HSE06 ΔSCF on r2SCAN+rVV10 geometries gives an S atom (in SH; bonded to H, and to La of the surface; accepting 5 H bonds from O) of reacted H2S (split into SH (on La) and H (on O)) on (0001)-oriented hexagonal La2O3 with a hydroxylated surface carrying 10.0 OH sites per nm² (adsorbate coverage of 0.83 per nm²) (remark: not checked against measurements; one of several forms of this termination; the surface is metastable, as it has a lower form; other products may be lower; a little less sure, as it converged slowly) a S 2p3/2 binding energy shift relative to S bonded to 2 H in gas-phase H2S of -5.45 eV.

PBEsol ΔSCF on r2SCAN+rVV10 geometries predicts that an S atom (in OS; bonded to O, and to Ti of the surface) of reacted SOCl2 (split into OS (on Ti) and 2 × Cl (on Ti)) on clean TiN(100) surface (adsorbate coverage of 0.86 per nm²) (remark: not checked against measurements; other products may be lower) has a ΔBE(S 2p3/2) vs. S bonded to O and 2 Cl in SOCl2(g) (adsorbate-free surface work function added) of -9.26 eV.

PBEsol ΔSCF on r2SCAN+rVV10 geometries predicts that an S atom (bonded to 3 Ta of the surface) of reacted EtSH (split into C2H5 (on Ta), S (on Ta) and H (on Ta)) on bare θ-TaN(0001), ending in Ta (coverage 1.12 per nm²) (remark: not checked against measurements; the surface is metastable, as it has a lower form; other products may be lower) has a core-level S 2p3/2 binding-energy shift (relative to S bonded to H and C in gaseous EtSH, after adding the adsorbate-free surface's work function) of -2.38 eV.

r2SCAN ΔSCF on r2SCAN+rVV10 geometries gives an S atom (bonded to 4 W of the surface) of reacted COS (split into CO (on W) and S (on W)) on bare W(110) (coverage 0.88 per nm²) (remark: not checked against measurements; other products may be lower) a ΔBE(S 2p3/2) vs. S bonded to C in COS(g) (adsorbate-free surface work function Φ added) of -3.91 eV, a S 2p3/2 BE shift, initial-state part (adsorbate-free surface WF added, reference: S bonded to C in gas-phase COS) of 0.18 eV and an electronic relaxation part of the work-function-corrected sulfur 2p3/2 XPS shift vs. S attached to C in COS vapour (Φ of the adsorbate-free surface added) of -4.09 eV.

PBEsol ΔSCF on r2SCAN+rVV10 geometries predicts that an S atom (in C8H21HfN2S; bonded to H and Hf; accepting an H bond from O) of the adsorbed product of the step O-Hf(NEt2)3* + H2S → O-Hf(NEt2)2(SH)* + HNEt2 (earlier: Hf(NEt2)4 binds at O-H and loses NEt2 as HNEt2) on OH-terminated α-cristobalite SiO2(101) bearing 4.9 single Si–OH groups per square nanometer (adsorbate coverage of 0.61 per nm²) (remark: not checked against measurements; the product may have lower forms) has a S 2p3/2 binding energy shift relative to S bonded to 2 H in gas-phase H2S of -2.73 eV.